DFT results

SrSn2Te3 [Immm] by PBEsol → CBM effective mass 0.12 m₀
ordered Cs$_{0.5}$Rb$_{0.5}$HBr$_{2}$ [I422, #97] by SCAN+rVV10 (remark: doubtful) → orientationally averaged effective hole mass (harmonic average) 1.118 m₀
Sr2Pt3AuGa4 [C222], Al substituting for Ga (site 1 of 3), 1 in 12 by r2SCAN+SOC → density of electronic states g(E) within roughly 0.4 eV on either side of the Fermi level 0.468 states/eV per atom
Rb2In2As2O [C2/m] by HSE06 → calculated direct gap E$_{g}$,dir 1.552 eV
cubic cesium cadmium trichloride, neutral cadmium monovacancy (VCd), 40-atom cell, from the pure elements by SevenNet-l3i5 (machine-learned potential) → energy of formation 2.78 eV
Pd$_{4}$Ag [R-3m, #166], neutral palladium monovacancy (VPd) (next to 12 Pd), 35-atom cell, Pd-rich by PET-MAD-S 1.6 (machine-learned potential) → energy of formation 1.52 eV
corundum-type dititanium trioxide [R-3c, #167], substitutional lithium impurity at the titanium site (LiTi), 1 in 16 by PET-OMAD-S (machine-learned potential) → ΔE$_{sub}$ 0.24 eV
Ti4SiC2Sb [P-6m2], neutral C vacancy, 32-atom cell by r2SCAN → density of electronic states g(E) within roughly 0.4 eV on either side of the Fermi level 0.555 states/eV per atom
ordered BaZnSi$_{0.5}$Sn$_{0.5}$ [P-6m2, #187], (11-20) surface, 9.0 Å film by r2SCAN+SOC → calculated E$_{g}$ 0.28 eV
Sr$_{2}$Pd$_{4}$GeBi$_{3}$ [P-4m2, #115], neutral strontium monovacancy (VSr), 30-atom cell by HSE06 → density of electronic states g(E) within roughly 0.4 eV on either side of the Fermi level 0.421 states/eV per atom
Sr$_{2}$Ag, thin (101)-oriented layer, about 10 Å thick, with In for the outermost Sr by HSE06 (remark: doubtful) → density of electronic states g(E) within roughly 0.2 eV on either side of the Fermi level 0.636 states/eV per atom
BeZnS$_{2}$ [Pna2$_{1}$, #33], substitutional copper impurity at the zinc site (CuZn), 1 in 8 by r2SCAN → lattice constant a 6.183 Å, cell length b 7.267 Å, unit-cell parameter c 5.957 Å, average distance from the impurity site to the 4 nearest atoms 2.292 Å, ΔV$_{atom}$/V$_{atom}$ -0.538 %
KNa$_{2}$AsS$_{4}$ [I-42m, #121], neutral arsenic monovacancy (VAs), 32-atom cell, from the pure elements by HSE06 (remark: doubtful: it includes the strain energy of another functional's geometry) → energy of formation 5.64 eV
NbW$_{3}$Se$_{6}$Te$_{2}$ [P3m1, #156], neutral tungsten on the tellurium site (WTe) (site 2 of 2), 36-atom cell by rVV10 → density of electronic states g(E) within roughly 0.4 eV on either side of the Fermi level 0.335 states/eV per atom
PtGeTe [Pca21], (010) surface, 12.6 Å film by r2SCAN → ionization potential 5.11 eV
Zr$_{2}$TiTe$_{6}$, neutral tellurium monovacancy (VTe) (next to 2 Ti and 1 Zr) in a sheet, 27-atom cell by HSE06 → E$_{vac}$ − E$_{F}$ 4.75 eV
Pd$_{6}$CuZn$_{2}$ [Fmmm, #69], (1 0 0) surface, 8.0 Å film by r2SCAN (remark: doubtful) → density of electronic states g(E) within roughly 0.2 eV on either side of the Fermi level 0.539 states/eV per atom
Au$_{4}$Ag$_{5}$ [I4/mmm, #139], (1 1 0) surface, 12.2 Å film by r2SCAN → E$_{vac}$ − E$_{F}$ 4.67 eV
Mo2S3Te [Pmm2] by DD-RSH-CAM → calculated widest gap in the density of states around E$_{F}$ 0.809 eV, calculated E$_{LUMO}$ − E$_{HOMO}$ 0.809 eV
Fe$_{4}$Pt$_{4}$Pd$_{2}$Mn$_{5}$Ni [P2/m, #10] by r2SCAN (remark: not the ground state; doubtful: it relaxed to a cell whose proportions differ from the given one's by over 8%) → total magnetic moment per atom 2.24 μB per atom
NbAu2Zn3 [P4/mmm] by MACE-MPA-0 (machine-learned potential) → cell volume per atom 16.1 Å^3/atom
CsCo$_{2}$S$_{2}$ [I4/mmm, #139], (1 0 1) surface, 10.7 Å film by PBEsol → total magnetic moment per atom 0.14 μB per atom
WMo$_{2}$S$_{3}$Se$_{3}$ [P3m1, #156], neutral sulfur on the molybdenum site (SMo) (next to 3 S and 3 Se), 36-atom cell by DD-RSH-CAM → largest atomic spin magnetic moment 0.274 Bohr magnetons
ordered Sr$_{4}$Te$_{0.5}$Se$_{2.5}$ [C2/m, #12] by r2SCAN → cell volume per atom 35.9 Å^3/atom